According to DFT-LDA, the (010) ZrTiMo2C4 surface (C2/m, No. 12) (6.2 Å thick film) has a calculated band gap of 0.00 eV.

According to GGA-PBEsol, Fe4AsP3Se4 (P1, No. 1) has a calculated band gap of 0.32 eV.

At the r²SCAN level, Sc5SeS5 (P-1, No. 2) shows a calculated band gap of 0.00 eV.

At the HSE level, Pt6NiZn2 (Fmmm, No. 69) shows a calculated band gap of 0.00 eV.

At the HISS level, the (100) surface of Sc4CNO2 (I4/mmm) (9.0 Å film) shows a calculated band gap of 0.00 eV.

According to HSE, Hf4Bi3Sb5 (Fmm2) has a calculated band gap of 0.00 eV.

At the HSE level, the (11-20) surface of BaFeTeO6 (P312) (5.1 Å film) shows a calculated band gap of 3.20 eV.

According to PBEsol+DMFT, the (110) surface of NiSbO2 (C2221) (8.8 Å film) has a calculated band gap of 1.64 eV.

According to HSE, the (11-20) WTiSi2C4 surface (P3m1, No. 156) (7.9 Å thick film) has a calculated band gap of 0.00 eV.

According to mBEEF, AuGaTe3 (P-1) has a calculated band gap of 0.00 eV.

At the HSE level, Ba3Mg4La (P4/mmm, No. 123) shows a calculated band gap of 0.00 eV.

According to HISS, the (11-20) La2CuSi surface (R3m, No. 160) (6.3 Å thick film) has a calculated band gap of 0.00 eV.

At the HSE level, the (001) Ni4Au2Sn7 surface (C2/m, No. 12) (8.2 Å thick film) shows a calculated band gap of 0.00 eV.

At the r²SCAN level, the (010) Na4LiI5 surface (Immm, No. 71) (12.7 Å thick film) shows a calculated band gap of 4.57 eV.

According to GGA-PBEsol, the (100) surface of Pd3Au (I4/mmm) (3.9 Å film) has a calculated band gap of 0.00 eV.

According to DFT-LDA, the (10-10) surface of K2Mg2Si2O7 (P-31m) (4.4 Å film) has a calculated band gap of 3.17 eV.